First-principles data

DFT-PBEsol run on TaNbNi (Fmmm) finished: density of states within about 0.4 eV of the Fermi level = 0.983 states/eV per atom
DFT (LDA) run on YZr₄N₄ (I4/m), (001) surface, 9.1-Å-thick slab finished: work function = 2.81 eV
HISS run on In₃Ga₂As₂Sb₃ (R3m), (11-20) surface, 6.6-Å-thick slab finished: ionization potential = 5.27 eV
DFT-HSE06 run on PdNiCuGa (I-4m2), Si substituting for Ga, 1 in 8 finished: density of states within about 0.4 eV of the Fermi level = 0.229 states/eV per atom
DFT-r2SCAN run on TlInCl₆ (C2) (remark: doubtful: it includes the strain energy of another functional's geometry) finished: energy of mixing from InCl3 and TlCl3 in the C2/m structure = 0.688 meV/atom
DFT-r2SCAN run on PtGaGe (F-43m), (110) surface, 6.3 Å film finished: surface energy = 1.03 J/m²
DFT-PBEsol run on K3Au3As2 (R-3m), Cd substituting for Au, 1 in 12 finished: substitution energy = 0.69 eV
DFT-HSE06 run on La2IrRh3Ga4 (C222), Y substituting for La, 1 in 6 finished: density of states within about 0.4 eV of the Fermi level = 0.404 states/eV per atom
optB88-vdW run on InAlAsSb (Pm), neutral V(Sb) (next to 2 Al and 2 In), 24-atom supercell finished: calculated gap between filled and empty levels = 0.000 eV
DFT-r2SCAN run on MgNbZn2 (P4/mmm), (110) surface, 4.1 Å film finished: work function = 3.60 eV
vdW-DF-C09 run on YBiO4 (C2/c), (010) surface, 11.0 Å film finished: ionization potential = 6.89 eV
r2SCAN+SOC run on Pt₄AuSn (P2₁/m), (001) surface, 13.8-Å-thick slab finished: work function = 5.08 eV
DFT (LDA) run on YSc₃Al₄N₈ (Cm) (remark: doubtful) finished: mean electronic relative permittivity = 8.162, long-wavelength refractive index (mean over directions) = 2.857
r2SCAN+rVV10 run on MgVO3 (Cmcm), Mn substituting for Mg, 1 in 6 finished: net spin moment of the cell = 11 μB, largest spin moment on one atom = 4.067 μB
r2SCAN+rVV10 run on SnZnS₂ (P6₃mc), nanosheet, 2 monolayers finished: mean distance to the nearest neighbour = 2.426 Å, height between the outermost atoms = 12.47 Å, mean spacing of the layers = 7.891 Å
DFT-HSE06 run on Cd₄SeTe₃ (Pm), neutral Cd(Te) (site 4 of 6), 32-atom cell, μi = μi(pure element) (remark: doubtful: it includes the strain energy of another functional's geometry) finished: defect formation energy = 3.18 eV
DFT-r2SCAN run on CoPdNi₁₄ (Amm2), neutral V(Ni) (site 4 of 7), 48-atom supercell finished: mean outward shift of the defect site's first shell of neighbours = -0.031 Å, largest shift of a host atom = 0.078 Å
DFT (LDA) run on Na₃LiI₄ (Cmmm), Zn(Na) (site 2 of 2), 1/12 substitution (remark: doubtful) finished: net spin moment of the cell = 0.330 μB, largest spin moment on one atom = 0.164 μB
DFT-r2SCAN run on La3P2 (R-3m), neutral La vacancy (3-fold site), 35-atom cell finished: mean outward shift of the defect site's first shell of neighbours = 0.072 Å, largest shift of a host atom = 0.079 Å
DFT-r2SCAN run on Y2CoIn (Cmcm) finished: density = 6.133 g/cm³, mean distance to the nearest neighbour = 2.672 Å, lattice constant a = 3.668 Å, lattice constant b = 14.82 Å, lattice constant c = 7.005 Å, mean distance from Y to its 2 nearest neighbours = 2.653 Å
DFT-r2SCAN run on HfNb₃C₄ (Cmmm), Ti(Nb) (site 1 of 2), 1/12 substitution finished: substitution energy = -0.74 eV
DFT-PBEsol run on Co7B3 (P63mc), Fe substituting for Co (site 1 of 3), 1 in 28 finished: substitution energy = -0.09 eV
DFT-r2SCAN run on CdZn2S3 (R3m), (11-20) surface, 3.9 Å film finished: surface energy = 0.37 J/m²
DFT-HSE06 run on Pt₃S₂Se₄, nanosheet finished: electron affinity = 4.22 eV